Computed values

## delta-AuSn [P63/mmc, #194], Na replacing Sn, 1 in 16
r²SCAN results
DOS within ~0.4 eV of E_F: 0.326 states/eV per atom

## V2MoGe6 [C222, #21]
MACE-MPA-0 (machine-learned potential) results
mean atomic volume: 14.9 Å³/atom

## Fr2LaAgBr6 [Fm-3m], neutral Br interstitial, 40-atom cell
r2SCAN+D3(BJ) results
remark: doubtful
net μ_spin per cell: 0.500 μB
maximum site-projected spin moment: 0.189 μB

## YbGd2In3 [P-3m1]
HSE03 results
magnetization M: 2.46 μ_B/atom